DFT results

orthorhombic Co2 Ni1 Pd1 Pt4 (Amm2, #38) / GGA-PBEsol / ΔHf: -0.01 eV/atom
A15 Cr3Ru / GGA-PBEsol / ΔHf: 0.08 eV/atom
WCrO6 (P4/nmm), at 15 GPa / GGA-PBEsol (remark: doubtful: the cell isn't fully relaxed) / mean atomic volume: 12.1 Å³/atom
Zn3Al2O6 (R3m) / r²SCAN / mean atomic volume: 10.4 Å³/atom
orthorhombic Bi1 Ca2 Cd1 P1 (Cmc2_1, #36), uniaxial strain ε = -2.25% along [100] / GW (G₀W₀@r²SCAN) / calculated bandgap energy: 0.86 eV
tetragonal As1 Bi1 Tl2 (I-42d, #122) / SevenNet-0 (machine-learned potential) / lowest zone-center optical phonon frequency (negative if imaginary): 19.90 cm-1
CrB-type tungsten monoboride, +1.6% strain along [010], no Poisson relaxation / HSE / density of states within about 0.2 eV of the Fermi energy: 0.330 states/eV per atom / ⟨vF⟩: 7.892 10⁵ m/s / ΔE vs. the undeformed cell: 4.673 meV atom⁻¹ / uniaxial stress (tension positive): 8.926 GPa
monoclinic Al2 Ga2 In2 N5 P1 (C2, #5) / r²SCAN / mean atomic volume: 13.6 Å³/atom
SrAg2S2 (P-3m1) / r²SCAN / mh* (harmonic average over directions): 0.439 m_0
monoclinic Al5 Cu4 Ir1 (C2/m, #12) / LDA / mean atomic volume: 13.6 Å³/atom
tetragonal Ba1 C6 Ta4 (P4/mmm, #123) / SevenNet-0 (machine-learned potential) / elastic tensor component C44: 38.20 GPa / Voigt-Reuss-Hill Poisson ratio ν_VRH: 0.336 / longitudinal sound velocity vl (polycrystalline): 5.326 km/s / S-wave velocity of the polycrystalline material: 2.650 km/s / θD^el: 360.1 K
hexagonal Al1 B3 N3 Sb1 (P-6m2, #187), cell parameters taken from AlB3N3As / HSE / calculated bandgap energy: 0.00 eV